First-principles data

bare W(110) surface, reaction AcOH → OAc* + H* (by O-H scission; AcOH = acetic acid), A = 1.13 nm², P = 10 Pa
functional: transition-state theory on optB88-vdW//r²SCAN+rVV10
remark: r2SCAN+rVV10 missed its lab check on sticking probabilities; with estimated vibrations
log10 of the reverse rate constant in s⁻¹ at 250 °C: -2.0
log10 of the probability of reaction per gas-surface collision at 250 °C: 0.0